First-principles data

Calculations on ScInN2 (space group Cm) with HISS yield a Debye temperature Θ_D from the average sound velocity of 435.5 K.
Calculations on PdAuCa2 (space group P4/mmm) with BLYP yield a Debye temperature Θ_D from the average sound velocity of 229.9 K.
With r²SCAN, we obtain for AlMoTi2 (space group P4/mmm) a Debye temperature Θ_D from the average sound velocity of 439.3 K.
With PBEsol, we obtain for ScHg2AgSe3S (space group Cm) a Debye temperature Θ_D from the average sound velocity of 143.7 K.
Calculations on SnMgTe2 (space group P3m1) with PBEsol yield a Debye temperature Θ_D from the average sound velocity of 158.4 K.
With LDA, we obtain for GaLi2NaI4 (space group I4/mmm) a Debye temperature Θ_D from the average sound velocity of 184.1 K.
With PBEsol, we obtain for V2RbCsN4 (space group F-43m) a Debye temperature Θ_D from the average sound velocity of 390.6 K.
Calculations on TlCs4I4Cl (space group I4) with PET-OMat-S (machine-learned potential) yield a Debye temperature Θ_D from the average sound velocity of 87.82 K.
With optB88-vdW, we obtain for Ag2CdI4 (space group P-42m) a Debye temperature Θ_D from the average sound velocity of 98.67 K.
Calculations on AlGa3P2Sb2 (space group Pmm2) with MACE-MPA-0 (machine-learned potential) yield a Debye temperature Θ_D from the average sound velocity of 306.1 K.
With PBEsol, we obtain for IrTi2Ge5 (space group C222) a Debye temperature Θ_D from the average sound velocity of 345.3 K.
With HSE06, we obtain for LuOH (space group R-3m) a Debye temperature Θ_D from the average sound velocity of 387.9 K.